Within ωB97M-V without VV10//ωB97X-D3(BJ), gaseous GaBr3(py) (name: tribromo(pyridine)gallium) is found to have a magnitude of the dipole moment of 8.67 D. a free pair of neutral sulfur and rhenium atoms (positive sign corresponds to δ+ on Re, lowest electronic state obtained) was studied in scalar-relativistic r2SCAN, where its dipole moment at a separation of 1.2 Å equals -1.26 D, its dipole moment at a separation of 1.3 Å equals -0.49 D, its dipole moment at a separation of 1.4 Å equals -0.05 D, its dipole moment at a separation of 1.5 Å equals 0.22 D, its dipole moment at a separation of 1.6 Å equals 0.44 D and its dipole moment at a separation of 1.8 Å equals 1.39 D. gaseous Mg(SH)2 (name: bis(sulfanyl)magnesium) was studied in ωB97M-V without VV10//ωB97X-D3(BJ), where its magnitude of the dipole moment equals 0.68 D. gaseous Cd2I4, the dimer of CdI2 (from the crystal with space group P-3m1, 1 formula unit per primitive cell) was studied in rev-vdW-DF2, where its net dipole moment equals 0.00 D and its minimum harmonic wave number equals 8 cm⁻¹. Within scalar-relativistic r2SCAN, a free pair of neutral bromine and cesium atoms (positive sign corresponds to δ+ on Cs, lowest electronic state obtained) is found to have a dipole moment at a separation of 2.2 Å of 4.41 D, a dipole moment at a separation of 2.4 Å of 6.09 D and a dipole moment at a separation of 2.6 Å of 7.57 D. Within ωB97M-V without VV10//ωB97X-D3(BJ), gaseous MgH(vinyl) (name: hydrido(vinyl)magnesium) is found to have a magnitude of the dipole moment of 0.43 D. Within ωB97M-V without VV10//ωB97X-D3(BJ), gaseous AsCl2(SH) (name: dichloro(sulfanyl)arsine) is found to have a magnitude of the dipole moment of 2.28 D. Within ωB97M-V without VV10//ωB97X-D3(BJ), gaseous Rh(C4H6) (name: (butadiene)rhodium) is found to have a magnitude of the dipole moment of 1.13 D. an isolated pair of neutral H and Xe atoms (lowest electronic state found, positive if the Xe end is positive) was studied in scalar-relativistic r2SCAN, where its dipole moment at a separation of 0.6 Å equals 2.62 D, its dipole moment at a separation of 0.7 Å equals 3.17 D, its dipole moment at a separation of 0.8 Å equals 3.27 D, its dipole moment at a separation of 0.9 Å equals 3.13 D, its dipole moment at a separation of 1 Å equals 2.79 D and its dipole moment at a separation of 1.1 Å equals -0.84 D. gaseous InHCl2 was studied in ωB97X-D3(BJ), where its permanent electric dipole moment (μ) equals 2.61 D. gaseous SnMe3(NHMe) was studied in PBE0-D3(BJ), where its magnitude of the dipole moment equals 0.96 D, its HOMO eigenvalue equals -6.08 eV, its calculated frontier orbital energy gap equals 5.69 eV, its zero point energy equals 423.3 kJ mol⁻¹, its standard entropy S° at 298 K equals 455 J/(mol K) and its calculated harmonic wavenumber of the strongest IR absorption band equals 777 cm⁻¹. Within scalar-relativistic r2SCAN, a free pair of neutral bromine and technetium atoms (positive sign corresponds to δ+ on Tc, lowest electronic state obtained) is found to have a dipole moment at a separation of 1.3 Å of -0.72 D, a dipole moment at a separation of 1.4 Å of -0.34 D, a dipole moment at a separation of 1.5 Å of 0.30 D, a dipole moment at a separation of 1.6 Å of 0.99 D, a dipole moment at a separation of 1.8 Å of 1.51 D and a dipole moment at a separation of 2 Å of 2.22 D. gaseous AsMe2(NHMe) was studied in PBE0-D3(BJ), where its magnitude of the dipole moment equals 1.18 D, its HOMO eigenvalue equals -6.53 eV, its calculated frontier orbital energy gap equals 6.33 eV, its zero point energy equals 336.9 kJ mol⁻¹, its standard entropy S° at 298 K equals 376 J/(mol K) and its calculated harmonic wavenumber of the strongest IR absorption band equals 513 cm⁻¹. Within ωB97M-V without VV10//ωB97X-D3(BJ), gaseous SiFClBrI (name: bromochlorofluoroiodosilane) is found to have a magnitude of the dipole moment of 0.83 D. Within scalar-relativistic r2SCAN, a free pair of neutral phosphorus and rhenium atoms (positive sign corresponds to δ+ on Re, lowest electronic state obtained) is found to have a dipole moment at a separation of 2 Å of 1.27 D. gaseous MoCl5(CO) was studied in PBE0-D3(BJ), where its magnitude of the dipole moment equals 0.36 D, its HOMO eigenvalue equals -7.69 eV, its calculated frontier orbital energy gap equals 2.56 eV, its zero point energy equals 38.2 kJ mol⁻¹, its standard entropy S° at 298 K equals 452 J/(mol K) and its calculated harmonic wavenumber of the strongest IR absorption band equals 377 cm⁻¹. gaseous Ga(CH3)3 was studied in ωB97X-D3(BJ), where its permanent electric dipole moment (μ) equals 0.00 D. Within PBE0-D3(BJ), gaseous Cu(dmae) (dmae: 2-dimethylaminoethoxo) is found to have a magnitude of the dipole moment of 5.30 D, a HOMO eigenvalue of -5.18 eV, a calculated frontier orbital energy gap of 3.73 eV, a zero point energy of 377.4 kJ mol⁻¹, a standard entropy S° at 298 K of 379 J/(mol K) and a calculated harmonic wavenumber of the strongest IR absorption band of 2889 cm⁻¹. gaseous BiCl2(OMe) was studied in PBE0-D3(BJ), where its magnitude of the dipole moment equals 2.70 D, its HOMO eigenvalue equals -8.29 eV, its calculated frontier orbital energy gap equals 6.40 eV, its zero point energy equals 114.4 kJ mol⁻¹, its standard entropy S° at 298 K equals 387 J/(mol K) and its calculated harmonic wavenumber of the strongest IR absorption band equals 1085 cm⁻¹. Within ωB97M-V without VV10//ωB97X-D3(BJ), gaseous LaCp2 (name: bis(cyclopentadienyl)lanthanum) is found to have a magnitude of the dipole moment of 2.87 D. Within ωB97X-D3(BJ), gaseous MoO(SiH2Cl)Cl3 (remark: a species has a lower, rearranged form) is found to have a permanent electric dipole moment (μ) of 1.14 D. Within ωB97M-V without VV10//ωB97X-D3(BJ), gaseous GeMe3(Me-amd) (name: (N,N'-dimethylacetamidinato)trimethylgermane) is found to have a magnitude of the dipole moment of 1.82 D. Within ωB97M-V without VV10//ωB97X-D3(BJ), gaseous BF2Br (name: bromodifluoroborane) is found to have a magnitude of the dipole moment of 0.31 D and a static isotropic electronic polarizability α_iso of 5.31 Å^3. Within ωB97M-V without VV10//ωB97X-D3(BJ), gaseous Ni(PF3)4 (name: tetrakis(trifluorophosphine)nickel) is found to have a magnitude of the dipole moment of 0.01 D. Within ωB97M-V without VV10//ωB97X-D3(BJ), gaseous isoprene (name: 2-methyl-1,3-butadiene) is found to have a magnitude of the dipole moment of 0.28 D and a static isotropic electronic polarizability α_iso of 10.2 Å^3. gaseous RuF(CO)4 (name: tetracarbonylfluororuthenium) was studied in ωB97M-V without VV10//ωB97X-D3(BJ), where its magnitude of the dipole moment equals 2.99 D. Within scalar-relativistic r2SCAN, a free pair of neutral fluorine and platinum atoms (positive sign corresponds to δ+ on Pt, lowest electronic state obtained) is found to have a dipole moment at a separation of 0.6 Å of -1.50 D, a dipole moment at a separation of 0.7 Å of -1.83 D, a dipole moment at a separation of 0.8 Å of -2.70 D, a dipole moment at a separation of 0.9 Å of -3.30 D, a dipole moment at a separation of 1 Å of -3.26 D and a dipole moment at a separation of 1.1 Å of -2.64 D. a free pair of neutral silicon and lutetium atoms (positive sign corresponds to δ+ on Lu, lowest electronic state obtained) was studied in scalar-relativistic r2SCAN, where its dipole moment at a separation of 2 Å equals 4.35 D and its dipole moment at a separation of 2.2 Å equals 3.60 D. gaseous Ni(PH3) (name: (phosphine)nickel) was studied in ωB97M-V without VV10//ωB97X-D3(BJ), where its magnitude of the dipole moment equals 0.34 D. Within scalar-relativistic r2SCAN, a free pair of neutral iron and technetium atoms (positive sign corresponds to δ+ on Tc, lowest electronic state obtained) is found to have a dipole moment at a separation of 2 Å of 0.42 D. Within ωB97M-V without VV10//ωB97X-D3(BJ), gaseous SiH3F (name: fluorosilane) is found to have a magnitude of the dipole moment of 1.30 D and a static isotropic electronic polarizability α_iso of 4.18 Å^3. gaseous Mg(acac)2 (acac: acetylacetonato) was studied in PBE0-D3(BJ), where its magnitude of the dipole moment equals 0.00 D, its HOMO eigenvalue equals -6.64 eV, its calculated frontier orbital energy gap equals 5.39 eV, its zero point energy equals 594.4 kJ mol⁻¹, its standard entropy S° at 298 K equals 547 J/(mol K) and its calculated harmonic wavenumber of the strongest IR absorption band equals 1651 cm⁻¹.